Calculated properties

InCuO (space group Cmme) by TPSS (remark: doubtful) -> average DOS within approximately ±0.2 eV of the Fermi level 0.100 states/eV per atom
trigonal InAuPdSn (space group P3m1, No. 156), same cell size and shape as InAuNiSn by PBE -> average DOS within approximately ±0.2 eV of the Fermi level 0.410 states/eV per atom, mean Fermi speed 9.452 10⁵ m/s
monoclinic Au7Zn (space group P2/m, No. 10), uniaxial strain ε = +1.5% along [010] by PBE -> average DOS within approximately ±0.2 eV of the Fermi level 0.297 states/eV per atom
LiAgAl2Si2 (space group P-3m1) by PBEsol -> average DOS within approximately ±0.2 eV of the Fermi level 0.168 states/eV per atom
tetragonal Sr2TiNbO6 (space group P4/mmm, No. 123), under biaxial strain of -0.8% in the (100) plane by WC -> average DOS within approximately ±0.2 eV of the Fermi level 0.195 states/eV per atom
tetragonal HfTaC2 (space group P4/mmm, No. 123) by PBEsol -> average DOS within approximately ±0.2 eV of the Fermi level 0.274 states/eV per atom
tetragonal PdIrGe (space group P4/nmm, No. 129) by PBE -> average DOS within approximately ±0.2 eV of the Fermi level 0.701 states/eV per atom, intraband plasma frequency ωp (isotropic average) 4.429 eV, ab-plane unscreened plasma frequency 4.705 eV, intraband plasma frequency ωp (E ∥ c) 3.818 eV, direction-averaged resistivity scaling figure of merit (ρ0λ) 10.79 10⁻¹⁶ Ω m², ρλ perpendicular to the c-axis 9.944 10⁻¹⁶ Ω m²
cubic IrAg3N (space group Pm-3m, No. 221) by LDA -> average DOS within approximately ±0.2 eV of the Fermi level 0.778 states/eV per atom
hexagonal Ni6GeSi2 (space group P-6, No. 174), at a pressure of 9 GPa by PBEsol -> average DOS within approximately ±0.2 eV of the Fermi level 0.383 states/eV per atom
Hf2W (space group Cmmm), +2.4% uniaxial strain along [010] by PBEsol -> average DOS within approximately ±0.2 eV of the Fermi level 1.352 states/eV per atom, energy relative to the unstrained structure 5.481 meV per atom, longitudinal stress in uniaxial tension (+) or compression (−) 3.959 GPa
cubic Cr3Ge (space group Pm-3m, No. 221), under biaxial strain of -2.25% in the (111) plane by PBEsol (remark: doubtful: the average over energy may be far from the value at the Fermi level itself, and can even change the other way) -> average DOS within approximately ±0.2 eV of the Fermi level 1.378 states/eV per atom
rhombohedral FePd (space group R-3m, No. 166), -3% equibiaxial strain in (10-10), other strain components zero by WC -> average DOS within approximately ±0.2 eV of the Fermi level 0.862 states/eV per atom, mean Fermi speed 3.845 10⁵ m/s, spin polarisation near the Fermi level -68.32 %, max. atomic spin moment ms 2.903 μB; vs measured: unstrained FePd (P4/mmm): ordered moment = 2.9 μB (for Fe, neutron diffraction)
cubic TiPtAl2 (space group Fm-3m, No. 225), uniaxial strain ε = -1% along [110] by AM05 -> average DOS within approximately ±0.2 eV of the Fermi level 0.843 states/eV per atom, mean Fermi speed 2.461 10⁵ m/s, spin polarisation near the Fermi level 45.42 %, max. atomic spin moment ms 1.275 μB
tetragonal CrNbN2 (space group P4/mmm, No. 123), uniaxial strain ε = -0.8% along [001] by PBEsol -> average DOS within approximately ±0.2 eV of the Fermi level 0.442 states/eV per atom, mean Fermi speed 6.142 10⁵ m/s, spin polarisation near the Fermi level 1.67 %, max. atomic spin moment ms 2.077 μB, energy relative to the unstrained structure 1.355 meV per atom, longitudinal stress in uniaxial tension (+) or compression (−) -5.699 GPa
hexagonal YNbSe2Te2 (space group P-6m2, No. 187), at a pressure of 2 GPa by r2SCAN+D3(BJ) -> average DOS within approximately ±0.2 eV of the Fermi level 0.883 states/eV per atom
hexagonal LaInGa (space group P-6m2, No. 187) by PBE+D3(BJ) -> average DOS within approximately ±0.2 eV of the Fermi level 0.513 states/eV per atom, mean Fermi speed 5.497 10⁵ m/s